First-principles data

Crystal; System; Theory; Remark; Result
corundum (Al2O3); Ir interstitial, charge 0, spin 1/2, about C1 symmetry, nucleus: Al with 4 O at 1.76 to 2.01 Å and 1 Ir at 2.18 Å, 2.18 Å from the atom with the most spin; PBEsol on HSE06 geometries; this charge is never the stable one; "quadrupole coupling eQVzz/h of ²⁷Al -21.5 MHz; net spin on the atom (in its Voronoi cell) -0.011 electrons"
2H-AlN; complex formed by Al-site Y and Al-site Mg, charge 0, spin 1/2, about Cs symmetry, nucleus: Al with 4 N at 1.87 to 1.90 Å, 4.52 Å from the atom with the most spin, mean of 2 alike; PBEsol on HSE06 geometries; the sign means little, as η is near 1; quadrupole coupling eQVzz/h of ²⁷Al -1.97 MHz